First-principles data

Ag2BaGe3 (#191) was studied in HSE06 hybrid DFT, where its formation energy per atom equals -0.16 eV atom⁻¹.
Ge2Ni6Si (#189) was studied in WC (remark: doubtful: it includes the strain energy of another functional's geometry), where its formation energy per atom equals -0.44 eV atom⁻¹.
Within HSE06 hybrid DFT, AlC4Hf2Ta (#47) is found to have a formation energy per atom of -0.58 eV atom⁻¹.
Within HSE06 hybrid DFT, BaPbMo2O6 (Fm-3m) is found to have a formation energy per atom of -1.87 eV atom⁻¹.
BCu2GaS4 (#82) was studied in PBEsol+D3 (remark: doubtful: it includes the strain energy of another functional's geometry), where its formation energy per atom equals -0.59 eV atom⁻¹.
Sr2AuP (R-3m) was studied in DFT-LDA (remark: doubtful: it includes the strain energy of another functional's geometry), where its formation energy per atom equals -0.84 eV atom⁻¹.
Within GGA-PBEsol, CdY2Ag (P4/mmm) is found to have a formation energy per atom of -0.36 eV atom⁻¹.
Ga2Al3As3Sb2 (Imm2) was studied in HSE06 hybrid DFT, where its formation energy per atom equals -0.41 eV atom⁻¹.